First-principles data

crystal; symmetry; case; theory; remark; result
monoclinic LiTa₅Os₄; C2/m; -; r²SCAN; -; heat of formation -0.3 eV atom⁻¹
tetragonal BaMn₂As₂; I4/mmm; -; r²SCAN+rVV10; -; heat of formation -1.0 eV atom⁻¹
MnNi3; I4/mmm; -; r²SCAN; -; heat of formation -0.1 eV atom⁻¹
tetragonal In₃₂GeBi₃₀Te; P4mm; -; r²SCAN+rVV10; -; B_0 36 GPa
La2AcNi6B6C3; Fmmm; (100) surface, no spin; r²SCAN; -; surface energy per unit area 1.3 J/m²
rhombohedral Zr₁₅Ag₂Hg₂Sb (011̄8); R3̄c; -; r²SCAN+rVV10; -; WF 3.5 eV
LuHf2Ta4N8; Cmcm; -; r²SCAN; -; mean atomic volume 11 Å^3/atom
monoclinic ordered RbCd₀.₅Zn₀.₅HTe; P2₁/m; -; r²SCAN+rVV10; -; mean atomic volume 31 Å^3/atom
monoclinic TbLu₃Fe₄Si₈; Pm; face: (1 0 0); r²SCAN; -; area fraction of {100} facets in the Wulff shape 16 %
HoPdSb; F-43m; -; r²SCAN; 4f moments left out; magnetic moment 0.0 μB/atom
tetragonal YInAs (001); P4/nmm; slab: large; the study of adsorption in BEEF-vdW (on RPBE's structures); -; "BEEF-vdW ensemble spread of the H* binding energy 0.26 eV; Bayesian error estimate for the CO adsorption energy (BEEF-vdW) 0.14 eV; BEEF-vdW ensemble spread of the difference between the H* and CO* binding energies 0.35 eV"
cubic CsY₃F₁₀; Fm3̄m; -; r²SCAN+rVV10; -; B_0 101 GPa